First-principles data

Q: What does HSE06 give for a Tl dopant on a Cd site (Tl(Cd)) in perovskite CdSnO3 (1 of 8 replaced)?
A: The substitution energy is 2.25 eV.

Task: estimate the PBEsol result for Mo10 Ta2 Ti1 W3 [Pmmm, No. 47].
Answer: density of states within about 0.4 eV of the Fermi level 0.499 states/eV per atom, shear modulus (Hill average) 115.6 GPa, Young's modulus (Hill average) 303.2 GPa, highest zone-centre vibration of the computed cell 295.0 cm⁻¹, Poisson's ratio (Hill average) 0.312 and longitudinal speed of sound in a polycrystal 5.752 km/s

Q: What does r2SCAN give for a neutral Ta vacancy in Hf3Ta2NbC6 [P-1] (24-atom cell)?
A: The mean outward shift of the defect site's first shell of neighbours is 0.086 Å and the largest shift of a host atom is 0.098 Å.

Q: What does SevenNet-0 (machine-learned potential) give for an In dopant on a Pb site (In(Pb)) (next to 5 Se and 1 Te) in ordered PbSe0.4Te0.6 [Fmmm, No. 69] (1 of 15 replaced)?
A: The substitution energy is 0.35 eV.

Task: estimate the r2SCAN+SOC result for Mo substituting for Ti in TiTaSn4 [I4/mcm] (1 in 4).
Answer: density of states within about 0.4 eV of the Fermi level 0.577 states/eV per atom

Task: estimate the r2SCAN result for a neutral S-site vacancy (V(S)) in O1 S1 Y1 [Cmce, No. 64] (simulation box of 36 atoms).
Answer: calculated widest gap near the Fermi level 2.163 eV and calculated gap between filled and empty levels 2.163 eV

Task: estimate the MS-PBEl result for Al8 Ir1 Pt2 Rh5 [Fmmm, No. 69] (remark: doubtful: it includes the strain energy of another functional's geometry).
Answer: energy of formation -1.12 eV/atom

Q: What does r2SCAN give for a (100)-oriented Ca1 Cu1 Ga2 Pd1 surface [I-4m2, No. 119] (film 6.4 angstroms in thickness)?
A: The work function is 3.85 eV.

Task: estimate the OFR2 result for Ag4 Hg4 Pd1 [I4/mmm, No. 139].
Answer: density of states within about 0.4 eV of the Fermi level 0.302 states/eV per atom

Q: What does HSE06 give for Ba1 S4 Sr3 Te4 Zr2 [Amm2, No. 38]?
A: The density is 4.803 g/cm³, the mean distance to the nearest neighbour is 2.851 Å, the lattice constant a is 7.022 Å, the lattice constant b is 7.023 Å, the lattice constant c is 17.12 Å and the mean distance from Ba to its 9 nearest neighbours is 3.468 Å.

Task: estimate the HSE06@PBE result for a 2D slab of ordered In0.5Ga0.5Se [P3m1, No. 156] (1L nanosheet).
Answer: calculated smallest direct gap 2.419 eV

Task: estimate the PBEsol+DMFT result for the (10-10) surface of Sc3Ru2PdIn3 [P-62m] (19.8 Å film).
Answer: largest lasting moment of a d shell in the paramagnet 0.086 μB, largest instantaneous moment of a d shell 1.468 μB and mass enhancement of the quasiparticles 1.053